Simulation summary

## Si(100)-(2×1):H,OH (one of each per dimer, OH at the same end of every dimer in a row), band of the rock of CH3 bonded to Si (the highest in wavenumber of 3 such; 3 modes per cell) at the reacting site after the step O-H* + SiMe3(NMe2) → O-SiMe3* + HNMe2, 1.2 nm² cell
r²SCAN+rVV10 results
remark: not checked against measurements; this method's intensities are noisy on Si and Ge, and weak ones by twofold or more; the product may have lower forms
surface-normal component of the infrared intensity per cell: 69 km/mol

## β-Si3N4(0001) (NH2: 6.0 nm⁻², NH: 6.0 nm⁻²), band of the umbrella of CH3 bonded to Si (2 modes per cell) at the reacting site after the step N-H* + SiMe3Cl → N-SiMe2Cl* + CH4, 1.5 nm² cell
HSE06-D3(BJ) results
remark: not checked against measurements; the product may have lower forms
surface-normal component of the infrared intensity per cell: 11 km/mol

## amorphous SiO2 with 4.1 OH/nm², band of the O-H stretch of hydrogen-bonded OH bonded to Si (the higher in wavenumber of 2 such; one mode per cell) at the reacting site before the step O-H* + SiMe2(NMe2)2 → O-SiMe(NMe2)2* + CH4, 1.5 nm² cell
GGA-PBEsol results
remark: not checked against measurements; one small patch, and a learned potential made the glass
surface-normal component of the infrared intensity per cell: 12 km/mol